Q: What does BEEF-vdW give for HoThAl4 [P6/mmm] (compare: mixture)?
A: The energy of formation ΔEf at the BEEF-vdW level is -0.465 eV/atom, the BEEF-vdW ensemble standard deviation of the formation energy is 0.057 eV/atom, the ensemble uncertainty of the reaction energy for formation from the competing phases is 22 meV per atom and the share of ensemble functionals that energetically favor it over the mixture of competing phases is 25 %.

Q: What does BEEF-vdW give for the Ba-Pt compound BaPt3 [R-3m] (compare: mixture)?
A: The energy of formation ΔEf at the BEEF-vdW level is -0.649 eV/atom, the BEEF-vdW ensemble standard deviation of the formation energy is 0.152 eV/atom, the ensemble uncertainty of the reaction energy for formation from the competing phases is 48 meV per atom and the share of ensemble functionals that energetically favor it over the mixture of competing phases is 29 %.

Task: estimate the BEEF-vdW result for Hf3PbB (hafnium lead boride) [Pm-3m] (compare: mixture).
Answer: energy of formation ΔEf at the BEEF-vdW level -0.206 eV/atom, BEEF-vdW ensemble standard deviation of the formation energy 0.120 eV/atom, ensemble uncertainty of the reaction energy for formation from the competing phases 30 meV per atom and share of ensemble functionals that energetically favor it over the mixture of competing phases 0.0 %

Task: estimate the BEEF-vdW result for the Pt-Cu-Al compound Pt2CuAl [Fm-3m] (compare: structure).
Answer: energy of formation ΔEf at the BEEF-vdW level -0.646 eV/atom, BEEF-vdW ensemble standard deviation of the formation energy 0.062 eV/atom, ensemble standard deviation of the energy relative to the lower-energy structure reported in its trial 14 meV per atom and percentage of ensemble members favoring it over the trial's reported lower-energy structure 0.0 %